First-principles data

When trigonal Cs₂LaAgI₆ in #164 is calculated with DFT (PBEsol), the elastic constant C11 is 22.16 GPa, the elastic constant C12 is 9.08 GPa, the elastic constant C13 is 6.28 GPa, the elastic constant C33 is 24.57 GPa and the elastic constant C44 is -0.47 GPa.
We ran DFT (PBEsol) on the Si_{C} defect (site 1 of 2) in trigonal V₃W₄C₂N₅ in #156 (doped with 25% silicon) and found that its density of states within about 0.4 eV of the Fermi level is 0.367 states/eV per atom.
We ran DFT (r2SCAN) on monoclinic Fe₂Pt₂Pd₅ in #12 and found that its net moment is 0.97 μB/atom.
When a sheet of In4Ga2Te3Se3 in Cm (2 layers) is calculated with rVV10 (remark: doubtful), the ionization energy is 5.10 eV.